Crystal  Symmetry  Theory  Calculated band gap [eV]
LiAgTa2O6  R3  HSE03  3.51